WC predicts that monoclinic Cd2Al3GaS8 (No. 5) (remark: doubtful: it includes the strain energy of another functional's geometry) has an energy of mixing from CdGa2S4 and CdAl2S4 in the I-4 structure of 0.292 meV/atom.
PET-MAD-S 1.6 (machine-learned potential) gives the PtCoO2 delafossite(11-20) surface (8.6 Å thin film) a surface energy of 2.1 J/m2.